First-principles data

Formula, System, Functional, Remark, Threshold defect concentration (lowering the lattice thermal conductivity at 300 K by 10%) [cm⁻³], Threshold defect concentration (lowering the lattice thermal conductivity at 300 K by 50%) [cm⁻³]
4H-silicon carbide, "sodium substituting for silicon (Na_Si), 4H polytype, quasi-cubic (k) Si site, neutral, 3 unpaired electrons, averaged over directions", PBEsol (partly with r²SCAN force constants) + T-matrix and Boltzmann transport, "the same calculation in r2SCAN missed its lab check; leaves out scattering by the defect's spin or reorientation; the change in the bonds probably reaches beyond the atoms calculated; from a small supercell, whose images affect the defect strongly", 2.3e+18, 5e+19